When gaseous P(NMe2) (name: (dimethylamido)phosphorus) is calculated with ωB97M-V without VV10//ωB97X-D3(BJ), the μ_tot is 3.01 D.
We ran ωB97M-V without VV10//ωB97X-D3(BJ) on gaseous CNMe (name: methyl isocyanide) and found that its μ_tot is 3.84 D and its electronic contribution to the mean static polarizability is 4.63 Å^3.
We ran PBE0-D3(BJ) on gaseous Si(SiCl3)(NMe2)3 and found that its molecular dipole is 3.87 D, its highest occupied molecular orbital eigenvalue, ε_HOMO is -6.21 eV, its calculated HOMO-LUMO separation is 5.82 eV, its zero-point vibrational energy (ZPVE) is 670.8 kJ/mol, its molar entropy under standard conditions of pressure, 298 K is 632 J/(mol K) and its ω of the strongest IR band (harmonic) is 2994 cm-1.
We ran PBE0-D3(BJ) on gaseous BCl2(NC4H8) (NC4H8: pyrrolidino) and found that its molecular dipole is 3.67 D, its highest occupied molecular orbital eigenvalue, ε_HOMO is -7.33 eV, its calculated HOMO-LUMO separation is 6.98 eV, its zero-point vibrational energy (ZPVE) is 335.0 kJ/mol, its molar entropy under standard conditions of pressure, 298 K is 378 J/(mol K) and its ω of the strongest IR band (harmonic) is 1500 cm-1.
When gaseous SnH(OMe)3 (name: hydridotrimethoxotin) is calculated with ωB97M-V without VV10//ωB97X-D3(BJ), the μ_tot is 1.02 D.
We ran scalar-relativistic r²SCAN on an isolated system of one neutral magnesium atom and one neutral lutetium atom (lowest electronic state found, positive if the Lu end is positive) and found that its μ(R = 1.2 Å) is 2.84 D, its μ(R = 1.3 Å) is 2.72 D, its μ(R = 1.4 Å) is 0.73 D, its μ(R = 1.5 Å) is 0.67 D, its μ(R = 1.6 Å) is 0.67 D and its μ(R = 1.8 Å) is 0.81 D.
We ran scalar-relativistic r²SCAN on an isolated pair of neutral Ar and Tl atoms (lowest electronic state found, positive if the Tl end is positive) and found that its μ(R = 0.3 Å) is 0.39 D, its μ(R = 0.35 Å) is 0.91 D, its μ(R = 0.4 Å) is 0.96 D, its μ(R = 0.45 Å) is 1.27 D, its μ(R = 0.5 Å) is -1.43 D and its μ(R = 0.6 Å) is -3.88 D.
We ran ωB97X-D3(BJ) on gaseous HOSiH2OSiH2OSiH2F and found that its μ_tot is 1.22 D.